Computed values

Task: estimate the HSE06 on r2SCAN geometries result for an O atom (bonded to 1 Ga and 2 Zn; 2.87 Å from the defect) at an O vacancy holding two H (charge 0; as two H on metals; the missing O was bonded to 2 Ga and 1 Zn; nearest metals Zn at 1.7 Å, Ga at 2.3 Å, Ga at 2.3 Å, Zn at 3.4 Å and Ga at 3.4 Å) in non-crystalline Ga-Zn oxide of metal composition Ga:Zn = 1:2 (remark: such values missed their lab check; a learned potential made the glass).
Answer: ¹⁷O quadrupole coupling C_Q (eQV_zz/h) 5.65 MHz

Task: estimate the LAK on r2SCAN geometries result for an O atom (bonded to 1 Ga and 3 Zn; 2.75 Å from the defect) at interstitial H (charge -1; as H on metal; nearest metals In at 1.8 Å, Ga at 2.2 Å, Zn at 2.6 Å, Zn at 2.7 Å and Ga at 2.9 Å) in amorphous mixed oxide of indium, gallium and zinc in the atomic proportions 5:1:6 (remark: such values missed their lab check; a learned potential made the glass; usually not the lowest form at this charge).
Answer: ¹⁷O quadrupole coupling C_Q (eQV_zz/h) -2.21 MHz

Task: estimate the r²SCAN result for an O atom (bonded to 4 Zn; 3.71 Å from the defect) at interstitial H (charge -1; as a hydroxyl; nearest metals Zn at 2.5 Å, Zn at 2.7 Å, In at 2.8 Å, Zn at 2.8 Å and In at 3.1 Å) in non-crystalline In-Zn oxide of metal composition In:Zn = 1:2 (remark: such values missed their lab check; a learned potential made the glass; it may ionize in a larger cell; metals trap two of the electrons, and in HSE06 such forms are almost never as stable as charge +1; includes a lasting rearrangement of the glass).
Answer: ¹⁷O quadrupole coupling C_Q (eQV_zz/h) -1.16 MHz and asymmetry parameter of the nuclear quadrupole interaction 0.82

Task: estimate the HSE06 on r2SCAN geometries result for an O atom (bonded to 2 In, 1 Ga and 1 Zn; 3.35 Å from the defect) at interstitial H (charge -1; as H on metal; nearest metals Zn at 1.7 Å, In at 1.9 Å, Zn at 2.6 Å, In at 3.2 Å and In at 3.3 Å) in amorphous mixed oxide of indium, gallium and zinc in the atomic proportions 5:1:3 (remark: such values missed their lab check; a learned potential made the glass; usually not the lowest form at this charge; includes a lasting rearrangement of the glass).
Answer: ¹⁷O quadrupole coupling C_Q (eQV_zz/h) 3.66 MHz

Q: What does LAK on r2SCAN geometries give for an O atom (bonded to 3 Ga; 3.62 Å from the defect) at interstitial H (charge -1; as H on metal; nearest metals In at 1.9 Å, In at 2.0 Å, Ga at 3.0 Å, Ga at 3.2 Å and In at 3.4 Å) in amorphous mixed oxide of indium, gallium and zinc in the atomic proportions 2:3:1 (remark: such values missed their lab check; a learned potential made the glass; the structure isn't a minimum in HSE06; usually not the lowest form at this charge)?
A: The ¹⁷O quadrupole coupling C_Q (eQV_zz/h) is 5.48 MHz.

Q: What does HSE06 on r2SCAN geometries give for an O atom (neighbours Ga at 1.78 Å (which has 4 O), Zn at 1.95 Å (5 O), Zn at 1.97 Å (4 O); 3.54 Å from the defect) at an O vacancy (charge 0; the missing O was bonded to 3 Ga and 1 Zn; nearest metals Ga at 1.6 Å, Ga at 1.8 Å, Ga at 2.1 Å, Zn at 2.7 Å and Ga at 3.5 Å) in non-crystalline Ga-Zn oxide of metal composition Ga:Zn = 5:1 (remark: such values missed their lab check; a learned potential made the glass)?
A: The ¹⁷O quadrupole coupling C_Q (eQV_zz/h) is -5.06 MHz and the asymmetry parameter of the nuclear quadrupole interaction is 0.87.

Q: What does HSE06 on r2SCAN geometries give for an O atom (bonded to 3 Ga; 2.92 Å from the defect) at an O vacancy holding two H (charge 0; as two H on metals; the missing O was bonded to 1 In, 1 Ga and 1 Zn; nearest metals Ga at 1.7 Å, Zn at 2.1 Å, In at 2.3 Å, Ga at 3.3 Å and Ga at 3.7 Å) in amorphous mixed oxide of indium, gallium and zinc in the atomic proportions 1:4:1 (remark: such values missed their lab check; a learned potential made the glass)?
A: The ¹⁷O quadrupole coupling C_Q (eQV_zz/h) is 5.97 MHz.

Q: What does LAK on r2SCAN geometries give for an O atom (neighbours Ga at 1.83 Å (which has 4 O), Zn at 1.91 Å (4 O), Zn at 1.94 Å (3 O); 3.03 Å from the defect) at an O vacancy (charge 0; the missing O was bonded to 1 Ga and 2 Zn; nearest metals Ga at 1.5 Å, Zn at 1.6 Å, Zn at 1.8 Å, Zn at 2.9 Å and Zn at 3.8 Å) in amorphous Ga-Zn oxide (Ga:Zn = 1:1) (remark: such values missed their lab check; a learned potential made the glass)?
A: The ¹⁷O quadrupole coupling C_Q (eQV_zz/h) is 5.03 MHz and the asymmetry parameter of the nuclear quadrupole interaction is 0.80.

Q: What does HSE06 on r2SCAN geometries give for an O atom (bonded to 3 In and 1 Zn; 2.94 Å from the defect) at an O vacancy (charge 0; the missing O was bonded to 1 In and 2 Zn; nearest metals Zn at 1.6 Å, Zn at 1.6 Å, In at 1.8 Å, In at 3.1 Å and In at 3.6 Å) in non-crystalline In-Zn oxide of metal composition In:Zn = 5:1 (remark: such values missed their lab check; a learned potential made the glass)?
A: The ¹⁷O quadrupole coupling C_Q (eQV_zz/h) is 2.14 MHz.

Q: What does r²SCAN give for an O atom (bonded to 2 Ga; 3.48 Å from the defect) at an O vacancy (charge +2; the missing O was bonded to 3 Ga; nearest metals Ga at 1.7 Å, Ga at 1.9 Å, Ga at 2.5 Å, Ga at 3.3 Å and Zn at 3.3 Å) in non-crystalline Ga-Zn oxide of metal composition Ga:Zn = 2:1 (remark: such values missed their lab check; a learned potential made the glass; includes a lasting rearrangement of the glass)?
A: The ¹⁷O quadrupole coupling C_Q (eQV_zz/h) is -5.63 MHz and the asymmetry parameter of the nuclear quadrupole interaction is 0.34.

Task: estimate the HSE06 on r2SCAN geometries result for an O atom (bonded to 3 In and 1 Zn at 2.09 to 2.15 Å) in amorphous mixed oxide of indium, gallium and zinc in the atomic proportions 1:1:2 (quenched structure 8, no defects) (remark: such values missed their lab check; a learned potential made the glass).
Answer: ¹⁷O quadrupole coupling C_Q (eQV_zz/h) 2.78 MHz

Q: What does r²SCAN give for an O atom (neighbours In at 2.12 Å (which has 5 O), In at 2.21 Å (5 O), In at 2.21 Å (6 O), In at 2.23 Å (6 O); 2.67 Å from the defect) at an O vacancy (charge 0; the missing O was bonded to 4 In; nearest metals In at 1.8 Å, In at 2.0 Å, In at 2.4 Å, In at 2.6 Å and In at 3.3 Å) in non-crystalline In-Ga oxide of metal composition In:Ga = 3:1 (remark: such values missed their lab check; a learned potential made the glass; it may ionize in a larger cell; the sign means little, as η is near 1)?
A: The ¹⁷O quadrupole coupling C_Q (eQV_zz/h) is 1.26 MHz and the asymmetry parameter of the nuclear quadrupole interaction is 0.93.

Q: What does HSE06 on r2SCAN geometries give for an O atom (bonded to 4 Zn; 2.92 Å from the defect) at interstitial H (charge -1; as a hydroxyl; nearest metals Zn at 2.3 Å, Zn at 2.5 Å, Zn at 2.5 Å, Zn at 2.6 Å and Ga at 2.9 Å) in amorphous mixed oxide of indium, gallium and zinc in the atomic proportions 1:1:4 (remark: such values missed their lab check; a learned potential made the glass; it may ionize in a larger cell; metals trap two of the electrons, and in HSE06 such forms are almost never as stable as charge +1; includes a lasting rearrangement of the glass)?
A: The ¹⁷O quadrupole coupling C_Q (eQV_zz/h) is -1.95 MHz.

Q: What does LAK on r2SCAN geometries give for an O atom (bonded to 4 In; 3.26 Å from the defect) at interstitial H (charge -1; as H on metal; nearest metals In at 1.7 Å, Ga at 2.6 Å, In at 2.8 Å, In at 3.0 Å and In at 3.4 Å) in non-crystalline In-Ga oxide of metal composition In:Ga = 2:1 (remark: such values missed their lab check; a learned potential made the glass; usually not the lowest form at this charge; includes a lasting rearrangement of the glass)?
A: The ¹⁷O quadrupole coupling C_Q (eQV_zz/h) is 3.83 MHz.

Q: What does r²SCAN give for an O atom (bonded to 1 Ga and 3 Zn; 2.75 Å from the defect) at an O vacancy (charge 0; the missing O was bonded to 1 Ga and 2 Zn; nearest metals Ga at 1.5 Å, Zn at 1.5 Å, Zn at 2.2 Å, Zn at 3.2 Å and Zn at 3.6 Å) in non-crystalline Ga-Zn oxide of metal composition Ga:Zn = 1:5 (remark: such values missed their lab check; a learned potential made the glass)?
A: The ¹⁷O quadrupole coupling C_Q (eQV_zz/h) is 2.27 MHz and the asymmetry parameter of the nuclear quadrupole interaction is 0.38.

Q: What does HSE06 on r2SCAN geometries give for an O atom (bonded to 3 Ga; 3.74 Å from the defect) at an O vacancy holding two H (charge +2; as one H on metal and a hydroxyl; the missing O was bonded to 1 In and 2 Ga; nearest metals Ga at 1.8 Å, Ga at 1.9 Å, In at 2.5 Å, Ga at 3.2 Å and Ga at 3.6 Å) in non-crystalline In-Ga oxide of metal composition In:Ga = 1:5 (remark: such values missed their lab check; a learned potential made the glass)?
A: The ¹⁷O quadrupole coupling C_Q (eQV_zz/h) is 5.83 MHz.